RPBE on r2SCAN geometries predicts that the recoil ejection of Ge from the surface of fluorinated rutile GeO2(110), with 5.6 terminal F and 5.6 bridging F per nm² (0 K, 1.07 nm² cell, Ge kicked outward along the normal, 4 Ge-O and 2 Ge-F bonds to the surface, 1.96 Å below the topmost atom) (remark: not checked against measurements) has an unrelaxed binding energy of Ge (cost of removal as a neutral atom, all atoms fixed) of 13.88 eV.
DFT (r2SCAN) gives a Zn atom (bonded to 4 O; 2.86 Å from the defect) at an O vacancy (charge 0; the missing O was bonded to 2 In and 2 Zn; nearest metals In at 1.6 Å, In at 1.9 Å, Zn at 2.3 Å, Zn at 2.7 Å and Zn at 2.9 Å) in non-crystalline In–Ga–Zn oxide with [In]:[Ga]:[Zn] = 5:1:6 (remark: not checked against measurements; a learned potential made the glass; with the core hole its sign may differ) a Zn 1s BE shift (initial state only) vs. mean Zn BE of the defect-free film of 0.28 eV and a Zn 1s binding energy shift without final-state effects, relative to the same atom in the absence of the defect of 0.05 eV.
RPBE gives a V monomer on Pd(111) (remark: the same calculation in r2SCAN+rVV10 missed its lab check on barriers; functionals disagree on its spin; the slab's magnetism may be an artefact) a ΔE_hop, easy direction of 0.146 eV.
r2SCAN molecular dynamics predicts that the recoil ejection of F from the surface of a-SiO2 with free OH (reconstructed) + 0.7 HF nm⁻² (single recoil event of 8.694 eV, outermost F knocked outward at 0° to the surface normal, 1 F-Si bond to the substrate, 1.45 nm² supercell at 0 K) (remark: a learned potential made the glass) has a net potential-energy increase ΔEp after 5.97 fs of 1.86 eV, a net potential-energy increase ΔEp after 13.03 fs of 3.97 eV, a net potential-energy increase ΔEp after 21.64 fs of 5.49 eV, a net potential-energy increase ΔEp after 30.64 fs of 6.20 eV, a net potential-energy increase ΔEp after 42.64 fs of 6.55 eV and a net potential-energy increase ΔEp after 54.64 fs of 6.82 eV.
DD-PBE0 on HSE06 geometries predicts that the point defect Se_O in baddeleyite-type HfO2 (charge +1, spin 1/2, on the O site with 3 Hf at a mean 2.08 Å, about C1 symmetry, nucleus: Hf with 6 O at 2.04 to 2.19 Å and 1 Se at 2.49 Å, 2.49 Å from the atom with the most spin) (remark: this charge is never the stable one; the isotropic part lacks core polarization) has an isotropic component of the ¹⁷⁷Hf hyperfine tensor of -13.3 MHz and a ¹⁷⁷Hf dipolar HFC A_dip (A∥ = A_iso + 2A_dip) of -0.62 MHz.
r2SCAN molecular dynamics predicts that the recoil ejection of SiH2 from the surface of slab of Si0.5Ge0.5(100)-(2×1) with each dimer atom capped by a single H and HF subsequently added at an areal density of 2.4 nm⁻² (1.22 nm² cell, 0 K, initial velocity along the outward normal given to the whole SiH2 unit, which is anchored by 2 Si-Ge bonds and whose Si sits 2.95 Å below the top atom) (remark: not checked against measurements; the threshold for a recoil of one of its atoms alone could be quite different) has a minimum recoil energy for ejection of 5.08 eV and a ratio of the recoil energy threshold to the removal energy with atoms held fixed of 1.07.
optB88-vdW//rev-vdW-DF2 predicts that Ru(CO)4(ads) → Ru(CO)3(ads) + CO(ads) on the Al-terminated (100) surface of RuAl at a CO precoverage of 7.4 nm⁻² (cell cross-section 1.07 nm^2) (remark: the same calculation in rev-vdW-DF2 missed its lab check on clean surfaces' barriers) has a saddle-point energy with respect to the gaseous reactant of -2.40 eV and a transition-state destabilization relative to the clean surface, both energies referenced to the gas (positive = less stable) of 0.68 eV.
LAK ΔSCF on r2SCAN geometries predicts that an O atom (of a hydroxyl; neighbours Ga at 1.86 Å (which has 5 O), In at 2.11 Å (6 O); H at 1.015 Å; 1.01 Å from the defect) at interstitial H (charge +1; as a hydroxyl; nearest metals Ga at 2.3 Å, In at 2.7 Å, In at 2.7 Å, In at 2.9 Å and In at 2.9 Å) in non-crystalline In–Ga–Zn oxide with [In]:[Ga]:[Zn] = 3:1:2 (remark: a learned potential made the glass; includes a lasting rearrangement of the glass; without the cell's charged background, about 0.2 eV higher per unit of positive charge) has a XPS chemical shift ΔEb of the O 1s level relative to its mean in the defect-free film of 0.88 eV.
rev-vdW-DF2 gives the reaction Ir(C2H4)2(Cp)* → Ir(C2H4)2* + (Cp)* on Ir(211) precovered with 7.7 O per nm² (cell cross-section 1.82 nm^2) (remark: this method missed its lab check on clean surfaces' barriers; the barrier may be too high, as the path starts above the reactants' lowest state; a lower path may have been missed; any barrier to entering the layer is left out; DFT didn't follow the whole path) a saddle-point energy with respect to the gaseous reactant of -0.68 eV.
HSE06 on r2SCAN+rVV10 geometries gives a polar o-phase (Pca21) ZrO2 (011) film with 8 layers of metal ions and vacuum on both sides (1 N on O sites at the positive face and as many added H⁺ at the negative face per 38 Å² cell, polar c axis) (remark: not checked against measurements; the bare film is only metastable; sensitive to the arrangement of H) an ionisation potential shift relative to the clean slab (measured from the bulk valence band maximum, averaged over the two faces) of -0.02 eV.
DFT (PBEsol) gives the band of the bend of OH bonded to two Al and Ru (the lower in wavenumber of 2 such; one mode per cell) at the reacting site after the step Ru(chd)(CO)3 → Ru(chd)(CO)2* + CO (chd = 1,3-cyclohexadiene) on hydroxylated α-Al2O3(0001), with 15.3 bridging OH per nm² (1.4 nm² cell) (remark: not checked against measurements; the product may have lower forms) an infrared intensity I⊥ (per cell, field perpendicular to the surface plane) of 0.7 km/mol.
LAK on r2SCAN geometries predicts that an O atom (bonded to 4 In; 3.42 Å from the defect) at an O vacancy with one H 3.8 Å away (charge -1; as H on metal; the missing O was bonded to 3 In; the metals nearest to the vacant site are In at 1.8 Å, In at 1.9 Å, In at 2.2 Å, In at 3.5 Å and In at 3.5 Å) in am-In2O3 (remark: such values missed their lab check; a learned potential made the glass; it may ionize in a larger cell; metals trap two of the electrons, and in HSE06 such forms are almost never as stable as charge +1) has a NQCC C_Q for ¹⁷O of 1.38 MHz.
r2SCAN+rVV10 gives an N atom (bonded to 2 C and Hf, and to Ge of the surface; one of 2 alike) of intact adsorbed HfCp(NMe2)3 on Ge(100)-p(2×2) (clean, buckled dimers) (θ = 0.78 nm⁻²) (remark: partly dissociated, with a bond stretched by over 18%) a d_N-C of 1.48 angstrom, a d_N-Hf of 2.42 angstrom, a distance from adsorbate N to the bonded surface Ge atom of 2.04 angstrom and a height relative to the topmost heavy atom of the surface before adsorption of 1.5 angstrom.
DD-PBE0 on HSE06 geometries gives P_In-Si_In in InP (charge +2, spin 1/2, about Cs symmetry, nucleus: P with 1 Si at 2.28 Å and 2 In at 2.62 Å, with the most spin) (remark: the isotropic part lacks core polarization) a ³¹P isotropic hyperfine interaction a_iso of 668 MHz and a b(³¹P) (A∥ = a + 2b) of 109 MHz.
hybrid DFT (HSE06) predicts that an As vacancy with added 2 F near the interface of Al2O3 on cation-terminated In0.5Ga0.5As(001) (2.0 Å into the In0.5Ga0.5As from interface 1, the upper cation-terminated (001) face of In0.5Ga0.5As against Al2O3) (remark: one site in one model) has a net spin magnetic moment in charge state 0 of 1 μ_B and a largest local magnetic moment by Hirshfeld analysis, on In, charge state 0 of 0.41 μ_B.
DFT-LDA predicts that polar orthorhombic (Pca21) ZrO2 with In on 6.25% of the cation sites and compensating vacancies on 1.56% of the O sites ((001) film at 0% biaxial strain, one quasi-random Zr30In2O63 cell, uniform polarization reversal with the polar and spacer layers swapping roles) (remark: not checked against measurements) has a ferroelectric switching barrier of 34.9 meV per formula unit, an end-point energy difference of the switching path (final minus initial) at fixed dopant arrangement of 11.6 meV per formula unit and a spontaneous polarisation along c, taken as half the switched charge of 52.1 μC cm⁻².